Computed values

1. N_O defect in amorphous InGaZnO4 with a low mass density of 4.75 g cm⁻³, on a threefold-coordinated O site with In neighbors at 2.11, 2.14 and 2.26 Å in the pristine host: r²SCAN (remark: a learned potential made the glass; not checked against measurements, and a related check on crystals missed; a single hole may be bound too weakly; one site in one model) (1+/0) charge transition level below the CBM 0.88 eV, (0/1-) charge transition level below the CBM 0.45 eV, (1+/0) charge transition level above the VBM 0.73 eV, (0/1-) charge transition level above the VBM 1.16 eV
2. N_O defect in a-In-Ga-Zn-O with a cation ratio of In:Ga:Zn = 4:2:3, O site, original bond lengths 1.94 Å (Zn) and 2.12, 2.24, 2.28 Å (In): HISS (remark: a learned potential made the glass; not checked against measurements, and a related check on crystals missed; a single hole may be bound too weakly; one site in one model) (1+/0) charge transition level below the CBM 1.07 eV, (0/1-) charge transition level below the CBM 1.29 eV, (1+/0) charge transition level above the VBM 1.95 eV, (0/1-) charge transition level above the VBM 1.73 eV
3. interstitial O2 in amorphous InGaZnO_x (In:Ga:Zn = 2:1:2), site: beside a void, species at charge 0: triplet O2, metal bonds: In at 2.57 Å for one O, none for the other O: HSE06 (relaxed in HSE06) (remark: a learned potential made the glass; not checked against measurements, and a related check on crystals missed; one site in one model) (0/2-) charge transition level below the CBM 0.56 eV, (0/1-) charge transition level below the CBM 0.79 eV, (1-/2-) charge transition level below the CBM 0.33 eV
4. missing oxygen atom in amorphous In-Ga-Zn oxide with In, Ga and Zn in the atomic ratio 1:2:1, 171-atom supercell, sample 5: HSE06 (relaxed in HSE06) (remark: a learned potential made the glass; not checked against measurements; the RPA puts such levels lower in energy; corrected for the glass's own relaxation) trap depth below E_C of the (+2/0) level, with the energetically preferred site taken for each charge 0.32 eV
5. N_O defect in a-In-Ga-Zn-O with a cation ratio of In:Ga:Zn = 5:1:6, on a fourfold-coordinated O site with Zn neighbors at 1.91, 1.93, 1.94 and 1.98 Å in the defect-free host: HSE06 (relaxed in HSE06) (remark: a learned potential made the glass; not checked against measurements, and a related check on crystals missed; the RPA puts such levels lower in energy; one site in one model) (1+/1-) charge transition level below the CBM 1.01 eV
6. interstitial O2 in amorphous InGaZnO_x (In:Ga:Zn = 2:1:3), site: beside a void, form at q = 0: triplet O2, metal bonds: none on either O: HSE (remark: a learned potential made the glass; not checked against measurements, and a related check on crystals missed; one site in one model) (0/2-) charge transition level below the CBM 0.37 eV, (0/1-) charge transition level below the CBM 0.17 eV, (1-/2-) charge transition level below the CBM 0.57 eV
7. O interstitial in 1:3:2 (In:Ga:Zn) amorphous In-Ga-Zn oxide, peroxide-type site, coordination in charge state 0: O_a (Ga 1.87 Å, Zn 2.06 Å, Zn 2.44 Å), O_b (Zn 1.94 Å, Zn 1.99 Å): HSE (remark: a learned potential made the glass; not checked against measurements, and a related check on crystals missed; the RPA puts such levels lower in energy; one site in one model) (0/2-) charge transition level below the CBM 1.08 eV